BPC2 in P222_1 | DFT (PBEsol) | electron band mass 0.38 m0
CdTiCl6 in C2 | LAK (remark: doubtful) | electron band mass 2.76 m0
K8TiPbO8 in P1 | AM05 | electron band mass 0.92 m0
beryllium aluminate in P2_1/m | DFT-LDA | electron band mass 0.46 m0
ordered ZnIn0.5Ga0.5AlO4 in C2/m | DFT (PBEsol) | electron band mass 0.27 m0
Be2ZnCdSe3Te in Pmm2 | DFT (PBE) | electron band mass 0.15 m0
Zn2SnSiO6 in Cm | PBE+rVV10L | electron band mass 0.28 m0
ScGaAl2O6 in R3 | DFT-LDA | electron band mass 0.49 m0
PbLa2O4 in Cmcm | BLYP | electron band mass 0.66 m0
ordered Sn0.5Ge0.5Sb2Te4 in Cm, 2D slab, 1 layer thick | PBE+D3(BJ) (remark: doubtful: the gap is so narrow that the bands may be inverted) | electron band mass 0.10 m0
ZnSiCS in R3m | GLLB-SC | electron band mass 0.34 m0
CuInHfO4 in Imma | r2SCAN meta-GGA | electron band mass 0.53 m0
ordered HfSi0.5Ge0.5O4 in C222 | DFT (PBE) | electron band mass 0.59 m0
K2BiSbO6 in R3 | DFT (PBEsol) | electron band mass 0.51 m0
Mg2ZnCd3O6 in Cm | r2SCAN meta-GGA | electron band mass 0.19 m0
ScIn2N3 in Immm | DFT (PBEsol) | electron band mass 0.13 m0
CsKRb2I2Br2 in I-4m2 | MS2 | electron band mass 0.41 m0
Cu2WS2Se2 in Fmm2, 2D slab, number of layers: 2 | PBE+D3(BJ) (remark: doubtful: differences from other cells or methods may come from unequal k-meshes, smearings or other settings) | electron band mass 1.00 m0
NaLiMgC2O6 in R3 | DFT (PBE) | electron band mass 1.31 m0
ordered Mg0.7Cd0.1Zn0.2S0.6Se0.4 in P1 | TASK (remark: doubtful: the result may have an error that comes from the set-up or the analysis) | electron band mass 0.31 m0
ordered GaP0.8As0.2 in Cm | DFT (PBE) | electron band mass 0.08 m0
AlIn2Ga3N6 in C2/m | DFT-LDA (remark: doubtful) | electron band mass 0.25 m0
ordered Ge1.5SnSi0.5N4 in C2 | DFT (PBEsol) | electron band mass 0.19 m0
Sn2S3Se in Pm, sheet, 1 layer | PBE+D3(BJ) | electron band mass 0.36 m0